First-principles data

Crystal & Symmetry & Case & Functional & Remark & Result & expt. \\
\hline
PbGaO4B & Pnma, no. 62 & - & DFT (r2SCAN) & - & Frohlich constant for electrons 2.64; polaron binding energy E_pol (electron) 151 meV; effective mass of the electron polaron 1.5 m_e; dimensionless Fröhlich hole–phonon coupling constant 4.83; polaron binding energy for holes 288 meV; mean longitudinal optical phonon energy 56 meV & - \\
AgFe2F8 & C2/m & - & hybrid DFT (HSE06) & - & ε_inf 3.01; optical refractive index 1.74; birefringence 0.244; reflectivity below the band gap 0.072; clamped-ion polarisability 13.1 Å³ per formula unit & - \\
BaTi2O5 & Pnma & O 1s core level & hybrid DFT (HSE06) & - & core-level-to-VBM binding energy difference 526.26 eV & - \\
langasite-type STGS & - & free holes & r²SCAN with spin–orbit coupling & The holes are so heavy that they may hop rather than move in bands, which the calculation assumes & thermoelectric power (TEP) at 900 K with doping of 1e+18 per cubic centimetre 836 uV/K; thermoelectric power (TEP) at 900 K with doping of 1e+19 per cubic centimetre 638 uV/K; thermoelectric power (TEP) at 900 K with doping of 1e+20 per cubic centimetre 440 uV/K; thermoelectric power (TEP) at 900 K with doping of 1e+21 per cubic centimetre 242 uV/K & - \\
lithium orthothiostannate & Pnma, no. 62 & - & hybrid DFT (HSE06) & - & ε_inf 4.09; optical refractive index 2.02; birefringence 0.133; reflectivity below the band gap 0.115; clamped-ion polarisability 21.6 Å³ per formula unit & - \\
defect chalcopyrite cadmium aluminum selenide & - & - & r²SCAN+rVV10 and r²SCAN & - & maximum thickness-shear electromechanical coupling coefficient k² 2.1 %; largest thin-film piezoelectric coefficient e_31,f 0.22 C m⁻²; largest energy harvesting figure of merit e_31,f²/ε 0.65 GPa & - \\
Al2Te5 & Cmc21, no. 36 & - & r²SCAN+rVV10 and r²SCAN & - & maximum thickness-shear electromechanical coupling coefficient k² 18.8 %; largest thin-film piezoelectric coefficient e_31,f 1.09 C m⁻²; largest energy harvesting figure of merit e_31,f²/ε 3.1 GPa & - \\
Nb2BaF12 & P1, no. 1 & - & DFT (r2SCAN) & signs depend on the cell's orientation & lattice-mediated part of the Pockels coefficient r22 2.62 pm/V; lattice-mediated part of the Pockels coefficient r12 -2.14 pm/V; lattice-mediated part of the Pockels coefficient r61 -1.89 pm/V; lattice-mediated part of the Pockels coefficient r53 -0.76 pm/V; lattice-mediated part of the Pockels coefficient r42 -0.69 pm/V; lattice-mediated part of the Pockels coefficient r51 -0.67 pm/V & - \\
Hf7Sr2O16 & R-3, no. 148 & 300 K & DFT (r2SCAN) & - & force from third-order IFCs as % of that from second-order IFCs at classical thermal displacements 13; percentage contribution of four-phonon processes to the scattering of heat-carrying phonons 4; Wigner coherence term as a percentage of total κ_L 11 & - \\
PdLaAs & P63/mmc, no. 194 & - & HSE06 with spin–orbit coupling & - & ratio of a-axis electrical conductivity to relaxation time at 300 K without doping 36 ×10¹⁸ per Ω m s; ratio of a-axis electrical conductivity to relaxation time at 600 K without doping 41 ×10¹⁸ per Ω m s; ratio of a-axis electrical conductivity to relaxation time at 900 K without doping 49 ×10¹⁸ per Ω m s; σ_cc/τ at zero doping and T = 300 K 7.6 ×10¹⁸ per Ω m s; σ_cc/τ at zero doping and T = 600 K 9.7 ×10¹⁸ per Ω m s; σ_cc/τ at zero doping and T = 900 K 13 ×10¹⁸ per Ω m s & - \\
InCuSiTe4 & I-4, no. 82 & - & r²SCAN+rVV10 & - & F_vib including zero-point energy at 50 K 25 meV/atom; F_vib including zero-point energy at 100 K 18 meV/atom; F_vib including zero-point energy at 200 K -8 meV/atom; F_vib including zero-point energy at 298 K -45 meV/atom; F_vib including zero-point energy at 600 K -203 meV/atom; F_vib including zero-point energy at 1000 K -472 meV/atom & - \\
Ta3LaO9 & C2/m, no. 12 & electron carriers & r²SCAN with spin–orbit coupling & - & thermoelectric power (TEP) at 300 K with doping of 1e+18 per cubic centimetre -508 uV/K; thermoelectric power (TEP) at 300 K with doping of 1e+19 per cubic centimetre -313 uV/K; thermoelectric power (TEP) at 300 K with doping of 1e+20 per cubic centimetre -144 uV/K; thermoelectric power (TEP) at 300 K with doping of 1e+21 per cubic centimetre -25 uV/K & - \\
Co2TaB4 & Immm, no. 71 & - & DFT (r2SCAN) & - & % change in a per 1% change in cell volume 0.33; per cent change in b-axis length for a unit-cell volume change of 1 per cent 0.37; Δc/c_0 in percent at a ΔV/V_0 of 1% 0.29 & - \\
CoSn & P6/mmm & - & DFT (r2SCAN) & - & ΔE_f 0.05 eV/atom & formation enthalpy -7 kcal/mol (298 K) \\
B2 ScIr & Pm-3m & - & r²SCAN with spin–orbit coupling & The undoped crystal's own electrons and holes change the coefficient by 10 μV/K or more up to 10²⁰ per cm³ at 300 K, up to 10²¹ at 600 K and up to 10²¹ at 900 K, and the second set's often at heavier doping and lower temperature too. Those values, of which some even have their sign reversed, hang on the overlap, and on giving electrons and holes the same relaxation time. HSE06 gives these bands no gap & 300 K thermoelectric power (TEP) without doping 10 uV/K; 600 K thermoelectric power (TEP) without doping 0 uV/K; 900 K thermoelectric power (TEP) without doping -13 uV/K & - \\
Fe14O15 & P-1 & at 300 K & r²SCAN+U & - & phononic part of the thermal conductivity 5.7 W/(m·K); isotopically pure lattice thermal conductivity 5.7 W/(m·K); lattice thermal conductivity κ_L for 100 nm grains 4.0 W/(m·K); phonon thermal diffusivity D_ph 1.7 mm²/s; ρc_v 3.32 MJ/(m³ K); heat-capacity-weighted anharmonic linewidth-to-frequency ratio in percent 3.2 & - \\